{"compound": "BaSnO3/LaSc0.5Lu0.5O3 on LaSc0.5Lu0.5O3(001)", "method": "a dielectric-dependent hybrid + SOC", "hole barrier from the first layer into the second [eV]": -0.728, "computed first layer's gap [eV]": 3.098, "computed second layer's gap [eV]": 6.315}
{"compound": "KTaO3/KNb0.25Ta0.75O3 interface (substrate: K0.5Na0.5Ta0.5Nb0.5O3(001))", "method": "a dielectric-dependent hybrid + SOC", "hole barrier from the first layer into the second [eV]": -0.055, "computed first layer's gap [eV]": 3.823, "computed second layer's gap [eV]": 3.512}